Simulation summary

r²SCAN on HSE06 geometries run on beta-gallium sesquioxide (C2/m, #12), H–Zn complex (Hᵢ–Zn(Ga)), charge +1, spin 1/2, on the Ga site with 4 O at a mean 1.84 Å, about C1 symmetry, nucleus: Ga with 4 O at 1.82 to 1.87 Å, 3.25 Å from the atom with the most spin finished: quadrupole coupling eQVzz/h of ⁶⁹Ga = 19.5 MHz, net spin on the atom (in its Voronoi cell) = -0.003 electrons
PBEsol on HSE06 geometries run on wurtzite gallium mononitride, Re replacing Ga, charge +1, spin 1/2, about Cs symmetry, nucleus: Ga with 4 N at 1.93 to 1.98 Å, 3.25 Å from the atom with the most spin, mean of 2 alike finished: quadrupole coupling eQVzz/h of ⁶⁹Ga = 15.2 MHz, net spin on the atom (in its Voronoi cell) = 0.001 electrons